First-principles data

When an O–Sn defect pair (ON–SnGa) in wurtzite GaN (charge 0, atom: Ga with 1 O at 1.91 Å and 3 N at 1.94 to 1.95 Å, 1.9 Å from the defect) is calculated with PBEsol ΔSCF on r2SCAN geometries (remark: such values missed their lab check, which had only other elements), the change in gallium 2p binding energy from its perfect-crystal value is 0.17 eV.
When a Ga atom (neighbours O at 1.83, 1.87, 1.99 and 2.12 Å; H at 1.65 Å; nearest metal Zn at 2.72 Å; 1.65 Å from the defect) at interstitial H (charge -1; as H on metal; nearest metals Ga at 1.7 Å, In at 2.1 Å, In at 2.4 Å, Zn at 2.8 Å and In at 3.0 Å) in amorphous InGaZnO_x (In/Ga/Zn molar ratio 1/2/1) is calculated with r2SCAN ΔSCF (remark: not checked against measurements; a learned potential made the glass; usually not the lowest form at this charge; includes a lasting rearrangement of the glass; without the cell's charged background, about 0.2 eV higher per unit of positive charge), the core-electron binding energy shift ΔCEBE of Ga 2p from the Ga mean in the defect-free film is -0.36 eV.
We ran HSE06 ΔSCF on r2SCAN geometries on a Ga atom (neighbours O at 1.84, 1.84, 1.86 and 1.87 Å; nearest metal Ga at 2.91 Å; 2.25 Å from the defect) at an O vacancy (charge +2; the missing O was bonded to 1 In and 2 Ga; nearest metals Ga at 2.2 Å, In at 2.3 Å, Ga at 2.4 Å, Ga at 3.4 Å and Zn at 3.5 Å) in amorphous In-Ga-Zn oxide (In:Ga:Zn = 2:3:1) (remark: not checked against measurements; a learned potential made the glass; without the cell's charged background, about 0.2 eV higher per unit of positive charge) and found that its core-electron binding energy shift ΔCEBE of Ga 2p from the Ga mean in the defect-free film is 0.35 eV.
We ran HSE06 ΔSCF on r2SCAN geometries on a Ga atom (with a share of the trapped electrons; neighbours O at 1.86, 1.89 and 1.91 Å; nearest metal Ga at 2.57 Å; 1.57 Å from the defect) at an O vacancy (charge 0; the missing O was bonded to 2 Ga and 1 Zn; nearest metals Ga at 1.4 Å, Ga at 1.6 Å, Zn at 2.2 Å, Ga at 3.3 Å and In at 3.3 Å) in low-density a-InGaZnO$_4$ (ρ = 5.24 g/cm³) (remark: not checked against measurements; a learned potential made the glass) and found that its core-electron binding energy shift ΔCEBE of Ga 2p from the Ga mean in the defect-free film is -0.44 eV.
When a Ga atom (neighbours O at 1.76, 1.85 and 1.90 Å; H at 1.56 Å; nearest metal Ga at 3.09 Å; 1.56 Å from the defect) at an O vacancy holding one H (charge +1; as H on metal; the missing O was bonded to 4 Ga; nearest metals Ga at 1.8 Å, Ga at 2.1 Å, Ga at 2.2 Å, Ga at 2.3 Å and Ga at 3.4 Å) in Ga$_2$O$_3$ (amorphous) is calculated with r2SCAN ΔSCF (remark: not checked against measurements; a learned potential made the glass; without the cell's charged background, about 0.2 eV higher per unit of positive charge), the core-electron binding energy shift ΔCEBE of Ga 2p from the Ga mean in the defect-free film is 0.02 eV.
When the nearest metal to an H on metal at interstitial H (charge -1) in amorphous InGaZnO_x (In/Ga/Zn molar ratio 3/1/2) is calculated with LAK ΔSCF on r2SCAN geometries (remark: not checked against measurements; a learned potential made the glass; without the cell's charged background, about 0.2 eV higher per unit of positive charge; some sites aren't minima in HSE06; some sites include a lasting rearrangement of the glass; most sites probably have a lower form), the Ga 2p BE shift vs. the defect-free film's Ga mean (average of 4 Ga sites) is -0.07 eV, the lowest Ga 2p chemical shift from the mean gallium binding energy in the defect-free film (4 sites where the atom is gallium) is -0.32 eV, the Ga 2p chemical shift with respect to the average Ga 2p binding energy in the defect-free film, highest of 4 sites where that atom is gallium is 0.20 eV, the Zn 2p BE shift vs. the defect-free film's Zn mean (average of 10 Zn sites) is 0.03 eV, the lowest Zn 2p chemical shift from the mean zinc binding energy in the defect-free film (10 sites where the atom is zinc) is -0.37 eV and the Zn 2p chemical shift with respect to the average Zn 2p binding energy in the defect-free film, highest of 10 sites where that atom is zinc is 0.54 eV.
We ran LAK ΔSCF on r2SCAN geometries on a Ga atom (with a share of the trapped electrons; neighbours O at 1.81, 1.88 and 1.89 Å; nearest metal In at 2.58 Å; 2.74 Å from the defect) at interstitial H (charge -1; as a hydroxyl; nearest metals Ga at 2.6 Å, Ga at 2.6 Å, Ga at 2.7 Å, Ga at 2.8 Å and Ga at 2.8 Å) in amorphous indium-gallium oxide (1:5 In:Ga) (remark: not checked against measurements; a learned potential made the glass; metals trap two of the electrons, and in HSE06 such forms are almost never as stable as charge +1; includes a lasting rearrangement of the glass; without the cell's charged background, about 0.2 eV higher per unit of positive charge) and found that its core-electron binding energy shift ΔCEBE of Ga 2p from the Ga mean in the defect-free film is -0.63 eV.
We ran HSE06 ΔSCF on r2SCAN geometries on a Ga atom (neighbours O at 1.79, 1.89 and 1.90 Å; H at 1.62 Å; nearest metal Zn at 3.10 Å; 1.62 Å from the defect) at an O vacancy holding two H (charge 0; as two H on metals; the missing O was bonded to 1 Ga and 3 Zn; nearest metals Ga at 1.9 Å, Zn at 2.0 Å, Zn at 2.0 Å, Zn at 2.3 Å and Ga at 3.4 Å) in amorphous In-Ga-Zn oxide (In:Ga:Zn = 1:3:6) (remark: not checked against measurements; a learned potential made the glass) and found that its core-electron binding energy shift ΔCEBE of Ga 2p from the Ga mean in the defect-free film is 0.14 eV.
When a vacant P site (VP) in 3C-GaP (charge +1, atom: Ga with 3 P at 2.31 Å, 2.7 Å from the defect) is calculated with HSE06 ΔSCF on r2SCAN geometries (remark: such values missed their lab check, which had only other elements), the change in gallium 2p binding energy from its perfect-crystal value is 0.78 eV.
When a Ga interstitial (Ga$_{i}$) in zinc-blende GaAs (F$\bar{4}$3m, No. 216) (charge +1, atom: Ga with 4 Ga at 2.64 Å and 6 As at 2.88 Å, part of the defect) is calculated with PBEsol ΔSCF on r2SCAN geometries (remark: such values missed their lab check, which had only other elements; one k-point can split like atoms by about 0.3 eV), the change in gallium 2p binding energy from its perfect-crystal value is 0.08 eV.
We ran HSE06 ΔSCF on r2SCAN geometries on a Ga–H defect pair (Ga$_{Sn}$–H$_{i}$) in rutile SnO$_2$ (P4$_2$/mnm, No. 136) (charge 0, atom: Ga with 6 O at 1.89 to 2.24 Å, part of the defect) (remark: such values missed their lab check, which had only other elements) and found that its Ga 2p BE shift referenced to the gallium-on-tin defect with charge -1 is 0.55 eV.
When a Ga atom (neighbours O at 1.82, 1.86 and 1.86 Å; H at 1.68 Å; nearest metal Zn at 2.91 Å; 1.68 Å from the defect) at an O vacancy holding one H (charge -1; as H on metal; the missing O was bonded to 3 Ga; nearest metals Ga at 1.9 Å, Ga at 1.9 Å, Ga at 2.3 Å, Zn at 3.2 Å and Ga at 3.3 Å) in amorphous gallium-zinc oxide (2:1 Ga:Zn) is calculated with LAK ΔSCF on r2SCAN geometries (remark: not checked against measurements; a learned potential made the glass; metals trap two of the electrons, and in HSE06 such forms are almost never as stable as charge +1; without the cell's charged background, about 0.2 eV higher per unit of positive charge), the core-electron binding energy shift ΔCEBE of Ga 2p from the Ga mean in the defect-free film is -0.11 eV.
When the nearest metal to an H on metal at an O vacancy holding one H (charge -1; with two electrons trapped on metals) in amorphous indium-gallium oxide (3:1 In:Ga) is calculated with r2SCAN ΔSCF (remark: not checked against measurements; a learned potential made the glass; without the cell's charged background, about 0.2 eV higher per unit of positive charge; most sites may ionize in a larger cell; some sites include a lasting rearrangement of the glass; most sites are probably less stable than at charge +1), the Ga 2p BE shift vs. the defect-free film's Ga mean (average of 5 Ga sites) is -0.03 eV, the lowest Ga 2p chemical shift from the mean gallium binding energy in the defect-free film (5 sites where the atom is gallium) is -0.23 eV and the Ga 2p chemical shift with respect to the average Ga 2p binding energy in the defect-free film, highest of 5 sites where that atom is gallium is 0.16 eV.
We ran LAK ΔSCF on r2SCAN geometries on a Ga atom (neighbours O at 1.84, 1.86, 1.88, 2.00 and 2.24 Å; nearest metal In at 2.83 Å) in amorphous InGaZnO_x (In/Ga/Zn molar ratio 2/2/1) (pristine, quenched model 1) (remark: not checked against measurements; a learned potential made the glass) and found that its core-electron binding energy shift ΔCEBE of Ga 2p from the Ga mean in the defect-free film is -0.07 eV.
When a Ga atom (bonded to 1 H at 1.83 Å and 4 N at 1.98 to 2.03 Å; bonded to the added H; 6.1 Å into the Al0.25Ga0.75N from the interface at the N face (000-1) of GaN) at interstitial H (charge -1; 5.4 Å into the Al0.25Ga0.75N from the interface at the N face (000-1) of GaN) in a stack of Al$_{0.25}$Ga$_{0.75}$N grown pseudomorphically on GaN(0001) is calculated with r2SCAN ΔSCF on HSE06 geometries (remark: atoms' shifts narrowly missed their lab check; one small model of the interface; the alloy is an ordered stand-in; includes this model's interface dipole), the Ga 2p XPS chemical shift relative to the average binding energy inside defect-free GaN is -0.62 eV.
We ran r2SCAN ΔSCF on a Ga atom (neighbours O at 1.83, 1.88 and 1.89 Å; H at 1.55 Å; nearest metal In at 2.89 Å; 1.55 Å from the defect) at an O vacancy holding one H (charge -1; as H on metal; the missing O was bonded to 2 Ga and 1 Zn; nearest metals Ga at 1.6 Å, Zn at 2.0 Å, In at 3.0 Å, Zn at 3.2 Å and Zn at 3.4 Å) in amorphous In-Ga-Zn oxide (In:Ga:Zn = 1:1:2) (remark: not checked against measurements; a learned potential made the glass; it may ionize in a larger cell; metals trap two of the electrons, and in HSE06 such forms are almost never as stable as charge +1; includes a lasting rearrangement of the glass; without the cell's charged background, about 0.2 eV higher per unit of positive charge) and found that its core-electron binding energy shift ΔCEBE of Ga 2p from the Ga mean in the defect-free film is -0.27 eV.
We ran r2SCAN ΔSCF on HSE06 geometries on a Ga atom (bonded to 3 O at 1.80 to 1.87 Å and 1 F at 1.91 Å; bonded to the added F; 0.4 Å into the amorphous InGaZn4O7 from the interface) at an O vacancy with added F (charge +1; 0.3 Å into the amorphous InGaZn4O7 from the interface) in a stack of non-crystalline HfO$_2$ layer over a non-crystalline InGaZn$_4$O$_7$ underlayer (remark: atoms' shifts narrowly missed their lab check; one small model of the interface) and found that its change in the same atom's Ga 2p binding energy on introducing the defect is 0.65 eV.
We ran PBEsol ΔSCF on HSE06 geometries on a Ga atom (bonded to 4 O at 1.79 to 1.95 Å; 2.2 Å from the defect's centre; 0.4 Å into the amorphous InGa3Zn2O8 from the interface) at an O vacancy with added 2 H (charge +4; 1.1 Å into the amorphous Al2O3 from the interface) in a stack of amorphous Al2O3 on amorphous InGa3Zn2O8 (remark: atoms' shifts narrowly missed their lab check; one small model of the interface; includes a wider rearrangement of the stack; atoms move off their sites; the passivant doesn't stay bonded at the defect) and found that its change in the same atom's Ga 2p binding energy on introducing the defect is 0.90 eV, its initial-state part of the defect-induced Ga 2p BE shift (same atom, with vs. without the defect) is 0.84 eV and its Ga 2p ΔBE, final-state part (with defect minus without, same atom) is 0.06 eV.
We ran r2SCAN ΔSCF on a Ga atom (with a share of the trapped electrons; neighbours O at 1.87, 1.89 and 1.95 Å; nearest metal Zn at 2.57 Å; 1.38 Å from the defect) at an O vacancy (charge 0; the missing O was bonded to 1 In, 1 Ga and 2 Zn; nearest metals Ga at 1.4 Å, Zn at 1.4 Å, In at 2.5 Å, Zn at 2.7 Å and Zn at 3.4 Å) in amorphous InGaZnO_x (In/Ga/Zn molar ratio 1/3/2) (remark: not checked against measurements; a learned potential made the glass) and found that its core-electron binding energy shift ΔCEBE of Ga 2p from the Ga mean in the defect-free film is -0.63 eV.
When a Ga atom (with a share of the trapped electrons; neighbours O at 1.84, 1.85 and 1.97 Å; nearest metal Ga at 2.46 Å; 1.34 Å from the defect) at an O vacancy (charge 0; the missing O was bonded to 1 In and 2 Ga; nearest metals Ga at 1.3 Å, Ga at 1.6 Å, In at 2.2 Å, In at 3.4 Å and Ga at 3.4 Å) in amorphous InGaZnO_x (In/Ga/Zn molar ratio 1/4/1) is calculated with r2SCAN ΔSCF (remark: not checked against measurements; a learned potential made the glass), the core-electron binding energy shift ΔCEBE of Ga 2p from the Ga mean in the defect-free film is -0.41 eV.
When a Ga atom (with a share of the trapped electrons; neighbours O at 1.90, 1.92 and 1.99 Å; nearest metal Ga at 2.48 Å; 3.2 Å from the defect) at interstitial H (charge -1; as a hydroxyl; nearest metals Ga at 2.6 Å, Zn at 2.7 Å, Ga at 3.1 Å, Ga at 3.2 Å and Ga at 3.3 Å) in amorphous gallium-zinc oxide (5:1 Ga:Zn) is calculated with LAK ΔSCF on r2SCAN geometries (remark: not checked against measurements; a learned potential made the glass; metals trap two of the electrons, and in HSE06 such forms are almost never as stable as charge +1; includes a lasting rearrangement of the glass; without the cell's charged background, about 0.2 eV higher per unit of positive charge), the core-electron binding energy shift ΔCEBE of Ga 2p from the Ga mean in the defect-free film is -0.28 eV.
We ran r2SCAN ΔSCF on a Ga atom (neighbours O at 1.86, 1.87 and 1.88 Å; H at 1.56 Å; nearest metal In at 3.07 Å; 1.56 Å from the defect) at an O vacancy holding two H (charge 0; as two H on metals; the missing O was bonded to 2 In and 2 Ga; nearest metals Ga at 1.7 Å, Ga at 2.2 Å, In at 2.4 Å, In at 2.4 Å and Zn at 3.6 Å) in amorphous InGaZnO_x (In/Ga/Zn molar ratio 4/2/3) (remark: not checked against measurements; a learned potential made the glass) and found that its core-electron binding energy shift ΔCEBE of Ga 2p from the Ga mean in the defect-free film is 0.10 eV.
We ran r2SCAN ΔSCF on a Ga atom (neighbours O at 1.84, 1.89, 1.95 and 1.97 Å; H at 1.64 Å; nearest metal Ga at 2.94 Å; 1.64 Å from the defect) at interstitial H (charge -1; as H on metal; nearest metals Ga at 1.6 Å, In at 1.8 Å, Ga at 3.3 Å, In at 3.3 Å and In at 3.5 Å) in amorphous In-Ga oxide (In:Ga = 1:1) (remark: not checked against measurements; a learned potential made the glass; usually not the lowest form at this charge; includes a lasting rearrangement of the glass; without the cell's charged background, about 0.2 eV higher per unit of positive charge) and found that its core-electron binding energy shift ΔCEBE of Ga 2p from the Ga mean in the defect-free film is -0.17 eV.
We ran LAK ΔSCF on r2SCAN geometries on a Ga atom (neighbours O at 1.81, 1.90 and 1.96 Å; H at 1.62 Å; nearest metal In at 2.99 Å; 1.62 Å from the defect) at an O vacancy holding one H (charge +1; as H on metal; the missing O was bonded to 1 In and 2 Ga; nearest metals Ga at 1.8 Å, In at 2.0 Å, Ga at 2.7 Å, Zn at 3.2 Å and In at 3.3 Å) in amorphous InGaZnO_x (In/Ga/Zn molar ratio 2/1/1) (remark: not checked against measurements; a learned potential made the glass; without the cell's charged background, about 0.2 eV higher per unit of positive charge) and found that its core-electron binding energy shift ΔCEBE of Ga 2p from the Ga mean in the defect-free film is 0.33 eV.
When a Ga atom (neighbours O at 1.83, 1.83, 1.99 and 2.21 Å; H at 1.60 Å; nearest metal Zn at 2.91 Å; 1.6 Å from the defect) at an O vacancy holding one H (charge -1; as H on metal; the missing O was bonded to 2 Ga and 1 Zn; nearest metals Ga at 1.7 Å, Zn at 1.8 Å, Ga at 2.5 Å, Zn at 3.1 Å and Zn at 3.3 Å) in amorphous gallium-zinc oxide (1:5 Ga:Zn) is calculated with HSE06 ΔSCF on r2SCAN geometries (remark: not checked against measurements; a learned potential made the glass; metals trap two of the electrons, and in HSE06 such forms are almost never as stable as charge +1; without the cell's charged background, about 0.2 eV higher per unit of positive charge), the core-electron binding energy shift ΔCEBE of Ga 2p from the Ga mean in the defect-free film is -0.22 eV.
When a Ga atom (bonded to 3 O at 1.81 to 1.90 Å and 1 N at 2.03 Å; 5.4 Å from the defect's centre; 1.2 Å into the amorphous SiO2 from the interface at the N face (000-1) of GaN) at interstitial H (charge +1; 2.4 Å into the amorphous SiO2 from the interface at the N face (000-1) of GaN) in a stack of SiO2 on the polar faces of GaN is calculated with PBEsol ΔSCF on HSE06 geometries (remark: atoms' shifts narrowly missed their lab check; one small model of the interface), the change in the same atom's Ga 2p binding energy on introducing the defect is 0.39 eV, the initial-state part of the defect-induced Ga 2p BE shift (same atom, with vs. without the defect) is 0.41 eV and the Ga 2p ΔBE, final-state part (with defect minus without, same atom) is -0.02 eV.
When a Ga atom (bonded to 4 O at 1.82 to 1.87 Å; 2.3 Å from the defect's centre; 3.5 Å into the amorphous InGaZnO4 from the interface) at interstitial H (charge +1; 5.0 Å into the amorphous InGaZnO4 from the interface) in a stack of amorphous SiO$_2$ on an amorphous InGaZnO$_4$ substrate (structural model 2) is calculated with PBEsol ΔSCF on HSE06 geometries (remark: atoms' shifts narrowly missed their lab check; one small model of the interface; includes a wider rearrangement of the stack), the ΔBE(Ga 2p) vs. the interior mean of defect-free amorphous InGaZnO$_4$ is 0.28 eV, the ΔE$_{init}$(Ga 2p) relative to the mean binding energy inside defect-free a-InGaZnO$_4$ is 0.24 eV and the ΔBE(Ga 2p), final-state component, w.r.t. avg. BE inside defect-free a-InGaZnO$_4$ is 0.04 eV.
We ran r2SCAN ΔSCF on Ga on Si's site next to S on Si's site in diamond cubic Si (Fd-3m) (charge +1, atom: Ga with 3 Si at 2.37 Å and 1 S at 2.64 Å, part of the defect) (remark: such values missed their lab check, which had only other elements; one k-point can split like atoms by about 0.3 eV) and found that its Ga 2p BE shift referenced to the gallium-on-silicon defect with charge -1 is 1.40 eV, its initial-state component of the Ga 2p XPS chemical shift, referenced to gallium substituting for silicon in the -1 charge state is 1.21 eV and its final-state contribution to the Ga 2p core-level shift relative to Ga on the Si site in charge state -1 is 0.19 eV.